Computed values

Task: estimate the ωB97X-D3(BJ) result for gaseous VOBr⁺ (doublet, cation of: bromooxovanadium).
Answer: V-O distance 1.515 Å, V-Br distance 2.233 Å and Br-V-O angle 116 degrees

Q: What does ωB97X-D3(BJ) give for gaseous VO2⁻ (triplet, anion of: vanadium dioxide)?
A: The V-O distance (center to ligand) is 1.639 Å and the O-V-O angle is 123 degrees.